Calculated properties

Crystal  expt.  Theory  Remark  Valence band offset (film relative to the substrate) [eV]  Conduction band offset (film relative to the substrate) [eV]
tetragonal BaTiO₃(100)/Cu₃TaTe₄(110)  -  r2SCAN+rVV10 with HSE06 band edges  -  -2.92  -1.26
Cu₂ZnGeTe₄(001)/InAs(100)  -  r2SCAN+rVV10 with HSE06 band edges  -  0.329  0.428
GeF₂(011)/GaBO₃(101̄1)  -  r2SCAN+rVV10 with HSE06 band edges  -  1.25  0.0882
BaTiSi₃O₉(0001)/BaPdS₂(010)  -  r2SCAN+rVV10 with HSE06 band edges  -  -2.43  1.44
ZnWO₄(010)/trigonal SiO₂(011̄1)  -  r2SCAN+rVV10 with HSE06 band edges  -  0.357  -3.16
AgInS₂(101)/CuAlSe₂(103)  -  r2SCAN+rVV10 with HSE06 band edges  -  -0.0603  -0.916
AlAs(110)/ferroelectric orthorhombic HfO₂(110)  -  r2SCAN+rVV10 with HSE06 band edges  -  3.28  -0.783
AgGaTe₂(101)/Si(100), lattice match 2  -  r2SCAN+rVV10 with HSE06 band edges  -  -0.149  -0.206
LiRhO₂(0001)/CuInS₂(101)  -  r2SCAN+rVV10 with HSE06 band edges  -  -0.222  1.97
Na₃Sb(0001)/hexagonal MoS₂(0001)  -  r2SCAN+rVV10 with HSE06 band edges  -  1.04  0.480
Cu₂O(110)/CsBr(110), lattice match 2  -  r2SCAN+rVV10 with HSE06 band edges  -  2.03  -1.58
P63/mmc MoTe2(0001) on P-3m1 Pd3P2S8(0001)  -  r2SCAN+rVV10 with HSE06 band edges  -  1.88  0.565
Ag₂BaGeS₄(001)/Ag₃PS₄(100)  -  r2SCAN+rVV10 with HSE06 band edges  -  0.496  -0.174
R-3m Bi2Se3(0001) on Fm-3m PbF2(111)  -  r2SCAN+rVV10 with HSE06 band edges  -  1.54  -3.66
cubic LaAlO₃(110)/SnO₂(110), lattice match 2  -  r2SCAN+rVV10 with HSE06 band edges  -  0.137  2.15
CdF₂(110)/SnO₂(110), lattice match 3  -  r2SCAN+rVV10 with HSE06 band edges  -  -2.34  0.0293
orthorhombic SrZrO₃(010)/LiH(100)  -  r2SCAN+rVV10 with HSE06 band edges  -  -1.74  -0.402
YOF(0001)/Sr₂NBr(0001)  -  r2SCAN+rVV10 with HSE06 band edges  -  -1.45  2.34
GaAs(110)/AlAs(110)  the interface of AlAs with GaAs: valence band offset 0.42 eV (GaAs's edge is the higher, (110) face, GaAs grown on AlAs, XPS); the interface of GaAs with AlAs: conduction band offset 0.29 eV (AlAs's edge is the higher, 300 K)  r2SCAN+rVV10 with HSE06 band edges  -  0.645  -0.0289
SiC₂N₄(100)/Ca₄As₂O(001)  -  r2SCAN+rVV10 with HSE06 band edges  -  -2.84  0.868
CaF₂(110)/GdGaO₃(001)  -  r2SCAN+rVV10 with HSE06 band edges  4f levels left out  -2.86  0.813
RhF₃(011̄2)/SnWO₄(010)  -  r2SCAN+rVV10 with HSE06 band edges  -  -0.666  0.759
Cmc21 BaMgF4(010) on Fd-3m Ge(100), fit 2  -  r2SCAN+rVV10 with HSE06 band edges  -  -6.43  2.36
K₃AuO(110)/La₂Sn₂O₇(100)  -  r2SCAN+rVV10 with HSE06 band edges  -  1.77  -1.26
K₂Pt(111)/rhombohedral Al₂O₃(0001), lattice match 2  -  r2SCAN+rVV10 with HSE06 band edges  -  2.09  -4.28
BaO(100)/zinc-blende BN(100)  -  r2SCAN+rVV10 with HSE06 band edges  -  -1.29  -3.86
Cmc21 K2S3(110) on P63/mmc MoTe2(0001)  -  r2SCAN+rVV10 with HSE06 band edges  -  0.260  1.42
Pcca BiGaO3(001) on R-3c Al2O3(11-23), fit 2  -  r2SCAN+rVV10 with HSE06 band edges  -  1.25  -4.01
I41/amd TiO2(112) on P63mc ZnO(11-20)  the interface of TiO2 with ZnO: valence band offset 0.06 eV (ZnO's edge is the higher, nanostructure, ZnO nanosheets on rutile TiO2 nanowires, XPS), conduction band offset 0.1 eV (ZnO's edge is the higher, nanostructure, ZnO nanosheets on rutile TiO2 nanowires, XPS and optical gaps)  r2SCAN+rVV10 with HSE06 band edges  -  -0.350  0.721
Ca₃SnO(100)/SrTe(100)  -  r2SCAN+rVV10 with HSE06 band edges  -  3.01  1.06
P-3m1 CaCd2As2(0001) on Fm-3m MgSe(100)  -  r2SCAN+rVV10 with HSE06 band edges  -  1.42  -0.210
Bi₂Te₂S(0001)/CaTiSiO₅(100)  -  r2SCAN+rVV10 with HSE06 band edges  -  2.86  -1.64